GaAl2Sb3 [No. 44] by PET-OMAD-S (machine-learned potential) -> relative energy vs. Cm ordering 0.345 meV per atom
Ge2Sb2Te5 [P1], P1 order with 56% unlike pairs by GGA-PBE -> relative energy vs. Cm ordering -0.909 meV per atom